DFT results

Task: estimate the r²SCAN result for Gd6NiTe2 (space group P-62m).
Answer: volume 27.5 Å³/atom

Task: estimate the r²SCAN result for Nb2MnCo3 (space group P63/mmc).
Answer: net magnetic moment 0.00 μB/atom

Q: What does r2SCAN+rVV10 give for Pd2InO4(112) surface (space group I4_1/a)?
A: The surface energy is 1.93 J/m2.

Task: estimate the r²SCAN result for 312 MAX phase Ti3GeC2.
Answer: bulk modulus 188 GPa
In the lab, it shows a bulk modulus of 179 GPa (anvil cell compression).